Simulation summary

GaSb (F$\bar{4}$3m), germanium on a gallium site at an antiphase domain boundary lying on (110), charge +1 by r²SCAN (VASP) (remark: not checked against measurements) → segregation energy (on the site nearest the fault plane, negative if bound) -0.267 eV